Calculated properties

When the etch step (*Ge)2(*SiH)Ge• + C2F6(g) → (*Ge)2(*SiH)GeF + CF3(CF2)(g) (the dangling bond taking F from C2F6) on Si0.5Ge0.5(100)-(2×1), with one H on each dimer atom (1.22 nm² cell) is calculated with HSE06-D3(BJ)//r2SCAN+rVV10 (remark: its k-points omit Γ, so the gap may be too wide; one random arrangement of the alloy), the calculated band gap of the thin slab before the reaction step, including surface states is 1.24 eV, the vacuum-referenced highest occupied eigenvalue of the slab prior to the step is -5.15 eV, the lowest unoccupied orbital energy of the initial slab on the absolute vacuum scale is -3.92 eV, the calculated thin-slab bandgap (transition state, surface states included) is 1.12 eV, the calculated E_g (thin slab with surface states, after the step, any gaseous product desorbed) is 2.04 eV and the highest occupied eigenvalue of the reacted slab, referenced to the vacuum level, with no gas-phase products present is -5.60 eV.
We ran HSE06-D3(BJ)//r2SCAN+rVV10 on the etch step (*Ge)GeCl3 → *GeCl + GeCl2(g) (GeCl2 leaving) on Ge(111) with a single hydrogen atom chemisorbed on each first-layer germanium atom (1.25 nm² cell) (remark: its k-points omit Γ, so the gap may be too wide) and found that its calculated band gap of the thin slab before the reaction step, including surface states is 1.82 eV, its vacuum-referenced highest occupied eigenvalue of the slab prior to the step is -5.52 eV, its lowest unoccupied orbital energy of the initial slab on the absolute vacuum scale is -3.70 eV, its calculated E_g (thin slab with surface states, after the step, any gaseous product desorbed) is 1.82 eV, its highest occupied eigenvalue of the reacted slab, referenced to the vacuum level, with no gas-phase products present is -5.18 eV and its slab LUMO energy vs. vacuum after reaction, with any gas-phase product removed is -3.36 eV.
We ran HSE06-D3(BJ)//r2SCAN+rVV10 on the etch step (*Si)SiF3 + Br2(g) → *SiBr + SiBrF3(g) (Br2 breaking the last Si-Si back bond; once the site has reacted with 2 F2) on F-terminated Si(100)-(2×1) (one F per dimer atom) (1.18 nm² cell) (remark: its k-points omit Γ, so the gap may be too wide) and found that its calculated band gap of the thin slab before the reaction step, including surface states is 2.08 eV, its vacuum-referenced highest occupied eigenvalue of the slab prior to the step is -7.27 eV and its lowest unoccupied orbital energy of the initial slab on the absolute vacuum scale is -5.18 eV.
When the etch step (*CH2)SiF3 + HF(g) → *CH3 + SiF4(g) (HF breaking the last Si-C back bond) on OH-terminated SiO₂(101) (α-cristobalite, single silanols, 4.9 OH nm⁻²) (1.63 nm² cell) is calculated with HSE06-D3(BJ)//r2SCAN+rVV10, the calculated band gap of the thin slab before the reaction step, including surface states is 7.75 eV, the vacuum-referenced highest occupied eigenvalue of the slab prior to the step is -9.18 eV, the lowest unoccupied orbital energy of the initial slab on the absolute vacuum scale is -1.43 eV, the calculated thin-slab bandgap (transition state, surface states included) is 7.81 eV, the calculated E_g (thin slab with surface states, after the step, any gaseous product desorbed) is 7.57 eV and the highest occupied eigenvalue of the reacted slab, referenced to the vacuum level, with no gas-phase products present is -8.83 eV.